HSE06-D3(BJ)//r²SCAN+rVV10 predicts that the reaction Al(CH3)3(g) → Al(CH3)2* + CH3* (dissociative adsorption) at two atoms of one trimer (bare As and bare As) on clean InAs(111)B-2×2 (1.92 nm² cell) (remark: r2SCAN+rVV10 missed its lab check on barriers) has an activation barrier from the adsorbed state of 1.42 eV, a transition state energy with respect to the isolated reactants of 0.52 eV and a ΔE‡_overall, largest rise from any state to a subsequent one of 1.42 eV.
transition-state theory on RPBE with r²SCAN+rVV10's prefactor predicts that a single Al atom adsorbed on Cu(110) at a biaxial strain of −1.5% (remark: not checked against measurements) has a single-path hopping rate in the second most favourable direction at 25 °C of 4.6e-05 s⁻¹, a single-path hopping rate in the second most favourable direction at 100 °C of 0.13 s⁻¹, a single-path hopping rate in the second most favourable direction at 250 °C of 1100 s⁻¹ and a single-path hopping rate in the second most favourable direction at 400 °C of 170000 s⁻¹.
PBE0-D3(BJ)/SMD//B3LYP-D4 gives the aqueous cleavage of the Si-O bond of Si(OH)2F-OSi(OH)3 (a cluster model of SiO2) by water (2 further explicit waters, in pure water, associative path) (remark: this method missed its lab check; the change with temperature is unreliable) a log10(k$_{Eyring}$/s⁻¹) per bond at 80 °C in pure water of 3.1 and a log10(k$_{Eyring}$/s⁻¹) per bond at 160 °C in pure water of 2.9.
HSE06 on r²SCAN geometries gives an O atom (bonded to 3 In and 1 Zn; 3.96 Å from the defect) at interstitial H (charge -1; as a hydroxyl; nearest metals Zn at 2.4 Å, Zn at 2.5 Å, In at 2.7 Å, In at 2.8 Å and In at 3.0 Å) in amorphous indium-zinc oxide (2:1 In:Zn) (remark: such values missed their lab check; a learned potential made the glass; metals trap two of the electrons, and in HSE06 such forms are almost never as stable as charge +1; includes a lasting rearrangement of the glass; the sign means little, as η is near 1) a ¹⁷O quadrupole coupling constant (C_Q) of -3.62 MHz.
LAK on r²SCAN+rVV10 geometries gives 2H-MoS2 (P63/mmc) with Cl on 2.08% of the S sites (7.7×10²⁰ cm⁻³) (bulk layered crystal, periodic array of neutral dopants, at the undoped r2SCAN+rVV10 lattice, site symmetry m, no spin-orbit coupling) (remark: not checked against measurements; another form is close in energy, and other methods may prefer it) a mag. moment/dopant of 1 μB, a site-projected magnetic moment of Cl of 0.07 μB and a spin moment on the atoms adjacent to Cl of 0.96 μB.
B3LYP-D4/C-PCM gives the cleavage of the Si–N bond of the silicon nitride cluster model Si(NH$_{2}$)$_{2}$(OH)-NHSiH$_{3}$ by HF in aqueous solution (no further explicit waters, etchant at 1 mol/L, associative path) (remark: this method missed its lab check; probably overstates the barrier, as another protonated group would leave first; ωB97M-V's Si-N barriers are far below those from measured etch rates) a Gibbs free energy increase at 25 °C between the two points that define the ωB97M-V barrier of 112.3 kJ/mol.
r²SCAN + T-matrix and Boltzmann transport predicts that carbon incorporated on the nitrogen sublattice in indium(III) nitride (InN) (charge state q = 0, spin S = 1/2, defect density 1×10²⁰ cm⁻³) (remark: this method missed its lab check; leaves out scattering by the defect's spin or reorientation; rough, as its electronic state depends on the k-points; sensitive to a small gap between the defect's levels) has a ⟨τ$_{ph}$-def⁻¹⟩ at 0.5 THz of 0.13 ns⁻¹, a ⟨τ$_{ph}$-def⁻¹⟩ at 1 THz of 2.3 ns⁻¹, a ⟨τ$_{ph}$-def⁻¹⟩ at 1.5 THz of 16 ns⁻¹, a ⟨τ$_{ph}$-def⁻¹⟩ at 2 THz of 50 ns⁻¹, a ⟨τ$_{ph}$-def⁻¹⟩ at 3 THz of 25 ns⁻¹ and a ⟨τ$_{ph}$-def⁻¹⟩ at 4 THz of 19 ns⁻¹.
HISS gives H_i point defect near the interface of a-Al$_{2}$O$_{3}$ on a-SiO$_{2}$ (on the a-SiO$_{2}$ side, 4.3 Å from interface 2, bonds: 1 O at charge +1, 1 Si at charge -1, Fermi level at the valence band maximum of a-Al$_{2}$O$_{3}$, chemical potential from H$_{2}$ molecules) (remark: one site in one model; its rebonding leaves an atom further out short of a bond; the H stays a proton, with its electrons on the stack's own atoms; not checked against measurements) a formation energy of the 0 charge state of 2.09 eV.